Computed values

We ran r2SCAN molecular dynamics on the recoil ejection of Ti from the surface of initially bare TiN(100), with N replaced by O at 2.8 per nm² (kick along the outward normal to the Ti atom, which has 3 Ti-N and 2 Ti-O bonds to the surface and lies 0.22 Å below the highest atom, 0.71 nm² cell at 0 K, one trajectory after a recoil of 8.224 eV) and found that its kinetic energy of the Ti along the normal (at 9.3 fs) is 7.31 eV, its kinetic energy of the Ti along the normal (at 19.67 fs) is 5.85 eV, its kinetic energy of the Ti along the normal (at 29.48 fs) is 4.33 eV, its kinetic energy of the Ti along the normal (at 43.69 fs) is 2.70 eV, its kinetic energy of the Ti along the normal (at 60.44 fs) is 1.68 eV and its kinetic energy of the Ti along the normal (at 82.9 fs) is 1.13 eV.